| crystal | space group | case | theory | result |
|---|---|---|---|---|
| orthorhombic Hf5B6 | Cmmm | (010)-oriented surface, outermost layer Hf, subsurface B and B | r²SCAN | mean E_surf 1.98 J/m^2; average isotropic surface stress (positive = tensile) 4.7 N/m |
| wurtzite gallium phosphide | P63mc | N on the P site (NP), at the allowed chemical potentials that minimize its formation energy | r2SCAN with HSE06 band edges | formation energy for EF in the middle of the band gap 1.29 eV |
| wurtzite aluminum nitride | - | C on the N site neighboring C on the N site (CN–CN) | HSE | (0/+2) transition level above the valence band 1.45 eV; (0/+2) transition level below the conduction band 4.15 eV; (-1/0) acceptor level above the valence band 1.79 eV; (-1/0) acceptor level below the conduction band 3.81 eV; (-2/-1) double acceptor level above the valence band 2.75 eV; (-2/-1) double acceptor level below the conduction band 2.85 eV |
| orthorhombic RhNbP | Pnma | (001)-oriented surface, outermost layer Nb, subsurface P | r²SCAN | average surface stress (fxx + fyy)/2 (positive in tension) 2.6 N/m |
| Cd5TeS4 | I-4m2 | interstitial H | HSE | (0/+1) donor level above the valence band 1.36 eV; (0/+1) donor level below the conduction band 0.02 eV |
| tetragonal CoSr2N2 | I4/mmm | (110)-oriented surface, outermost layer CoSr2N2, subsurface CoSr2N2 | r²SCAN | γ_surf 0.63 J/m^2 |
| monoclinic MgCu2SiTeSe3 | Cm | Si vacancy defect (VSi) | r2SCAN with HSE06 band edges | no. of unpaired electrons for defect charge +2 0.00; no. of unpaired electrons for defect charge 0 0.00; no. of unpaired electrons for defect charge -1 1; no. of unpaired electrons for defect charge -2 2; no. of unpaired electrons for defect charge -3 1 |
| tetragonal SnZnCuAgTe4 | I-4 | Zn antisite on the Cu site (ZnCu) | r2SCAN+rVV10 with HSE06 band edges | (0/+1) donor level above the valence band 0.43 eV; (0/+1) donor level below the conduction band 0.01 eV |
| cubic strontium nitride fluoride (Sr2NF) | Fd-3m | N vacancy defect (VN) | r2SCAN with HSE06 band edges | (+2/+3) triple donor level above the valence band 0.10 eV; (+2/+3) triple donor level below the conduction band 2.34 eV; (+1/+2) double donor level above the valence band 1.31 eV; (+1/+2) double donor level below the conduction band 1.14 eV |
| c-hafnium(IV) nitride | - | vanadium on the Hf site | HSE | (0/+1) donor level above the valence band 0.15 eV; (0/+1) donor level below the conduction band 1.79 eV; (-1/0) acceptor level above the valence band 0.96 eV; (-1/0) acceptor level below the conduction band 0.98 eV; (-2/-1) double acceptor level above the valence band 1.83 eV; (-2/-1) double acceptor level below the conduction band 0.12 eV |
| orthorhombic MgBaO2 | Cmcm | Mg vacancy defect (VMg), at the allowed chemical potentials that minimize its formation energy | r2SCAN with HSE06 band edges | defect formation energy of the +3 charge state for EF at the valence band edge 1.59 eV; defect formation energy of the +2 charge state for EF at the valence band edge 1.66 eV; defect formation energy of the +1 charge state for EF at the valence band edge 2.30 eV; defect formation energy of the -1 charge state for EF at the valence band edge 3.88 eV; defect formation energy of the -2 charge state for EF at the valence band edge 5.47 eV |
| Sr2CaTeO6 | P21/c | (001) surface, ending in 2 O over CaTe and, on the other side, ending in O over 2 Sr | r²SCAN | mean E_surf 1.23 J/m^2; position of filled surface states above the valence band edge 0.76 eV; unoccupied surface-state position below the conduction band edge 1.50 eV; average isotropic surface stress (positive = tensile) 0.9 N/m |